Calculated properties

[r2SCAN] Zr4Ti3Co2 intermetallic (No. 12): total magnetic moment per atom = 0.0 Bohr magnetons per atom
[r2SCAN] TiCoGa (R3m): mean Ti Bader volume = 10.4 Å^3, mean Co Bader volume = 15.5 Å^3, mean Ga Bader volume = 16.3 Å^3
[r2SCAN] MgCo6Zn6 intermetallic (No. 71): average partial charge on magnesium by Bader partitioning = 1.63 e, average partial charge on cobalt by Bader partitioning = -0.26 e, average partial charge on zinc by Bader partitioning = -0.01 e
[r2SCAN+U] MnSeO3 (No. 62): electron band mass = 1.30 mₑ
[r2SCAN] yttrium cobalt ruthenium carbide (YCoRu2C) (No. 123): per-atom electron population of the occupied Y(4d) states = 2.1, centroid of the occupied Y 4d PDOS (EF = 0) = -2.59 eV, per-atom electron population of the occupied Co(3d) states = 7.6, centroid of the occupied Co 3d PDOS (EF = 0) = -2.47 eV, per-atom electron population of the occupied Ru(4d) states = 7.2, centroid of the occupied Ru 4d PDOS (EF = 0) = -2.33 eV
[r2SCAN] LiZrPdTl (F-43m): per-atom electron population of the occupied Zr(4d) states = 3.1, centre of gravity of the occupied Zr 4d states with respect to the top of the valence band = -1.71 eV, per-atom electron population of the occupied Pd(4d) states = 9.2, centre of gravity of the occupied Pd 4d states with respect to the top of the valence band = -3.42 eV, per-atom electron population of the occupied Tl(6s) states = 1.3, centre of gravity of the occupied Tl 6s states with respect to the top of the valence band = -7.22 eV
[r2SCAN+U] Fe5O4F8 (Cmmm): oxygen electric field gradient (Vzz) = -7.37 ×10²¹ V/m², (Vxx − Vyy)/Vzz at the O site = 0.91, absolute value of the nuclear quadrupole coupling constant of oxygen = 4.56 MHz, O NQR frequency ν_NQR (highest line) = 1.23 MHz
[r2SCAN] Fr2AsOF5 (I4mm): shortest As–O distance = 1.66 Å, shortest As–F distance = 1.81 Å, shortest Fr–O distance = 3.25 Å
[r2SCAN] YPt2GaAl intermetallic (No. 119): C_abs/V of a small sphere in water (400–700 nm) = 29 μm²/μm³, C_abs/V of a small sphere in water (700–1350 nm) = 3.6 μm²/μm³
[r2SCAN] FePt6Al intermetallic (No. 123): volume dependence of the magnetic moment, ∂ln m/∂ln V = 0.27, bulk modulus under hydrostatic loading = 249 GPa
[r2SCAN+rVV10] Nb2CS2 (No. 166): unscreened Drude plasma frequency ħω_p = 3.97 eV, minimum unscreened plasma energy over polarizations = 1.82 eV, lowest plasmon frequency = 22.16 eV, total solar absorptance of an opaque surface = 54 %, T_vis of a 10 nm film = 42 %, width of the hyperbolic region = 0.83 eV
[r2SCAN] manganese nickel silicide (MnNiSi2) (No. 4): shortest Mn–Si distance = 2.32 Å, shortest Ni–Si distance = 2.32 Å
[r2SCAN] HoPdGa intermetallic (No. 62): compression modulus = 107 GPa
[r2SCAN+rVV10 shifted to the HSE06 gap] SeBrCl3 (Cc): E_onset (direct absorption, α = 1/μm) = 3.37 eV, computed E_onset − Eg = 0.11 eV, E_onset (direct absorption, α = 10/μm) = 3.57 eV, α_direct at λ = 589 nm = 0.00 per μm, ideal solar cell efficiency η (thickness L = 0.5 μm, direct absorption) = 1.8 %
[r2SCAN+U+rVV10] potassium thallium manganese chloride (KTl3Mn2Cl9) (No. 164): average partial charge on potassium by Bader partitioning = 0.86 e, average partial charge on thallium by Bader partitioning = 0.79 e, average partial charge on manganese by Bader partitioning = 1.53 e, average partial charge on chlorine by Bader partitioning = -0.70 e
[r2SCAN] ordered CuIn0.5Ga1.5 (No. 115): unscreened Drude plasma frequency ħω_p = 8.48 eV, minimum unscreened plasma energy over polarizations = 8.35 eV, lowest plasmon frequency = 13.65 eV, plasmonic figure of merit −ε′/ε″ at 633 nm = 0.15, total solar absorptance of an opaque surface = 21 %, T_vis of a 10 nm film = 11 %
[r2SCAN] ScIr2Zn intermetallic (No. 123): ε′(633 nm) = 3.2, imaginary relative permittivity (2nk) at 633 nm = 25
[r2SCAN] Mg3PtCu2 (P-3m1): lightness (L*) = 89, a* value = 0.00, CIELAB yellow-blue coordinate b* = 3, C* (CIELAB color) = 3
[r2SCAN] ordered Ba0.75Sr0.25C2O4 (No. 1): formation energy from the elements = -2.0 eV per atom
[HSE06] Ca2BiO4 (Fd-3m): computed Eg = 1.0 eV
[r2SCAN+rVV10] ordered LaSe0.25S0.75 (No. 221): orbital-resolved DOS at EF for La 5d (eV⁻¹ per La atom) = 0.83, orbital-resolved DOS at EF for La 4f (eV⁻¹ per La atom) = 0.21, orbital-resolved DOS at EF for Se 4p (eV⁻¹ per Se atom) = 0.063, orbital-resolved DOS at EF for S 3p (eV⁻¹ per S atom) = 0.063
[r2SCAN] sodium osmium nitride (Na4OsN3) (No. 9): splitting between the top valence band and the next same-spin band = 1.85 eV
[HSE06] La2O3 (R-3c): computed Eg = 5.2 eV; vs measured: La2O3 (P-3m1): band gap 6.0 eV
[r2SCAN+rVV10] Tl6MgI2Br6 (Fm-3m): shortest Mg–Br distance = 2.74 Å, shortest Tl–I distance = 3.33 Å